Compound & Space group & System & Functional & Remark & Electron affinity [eV] \\
\hline
Ga2TeSe & P-3m1 & sheet, 1 layer & optB86b-vdW & doubtful & 4.0 \\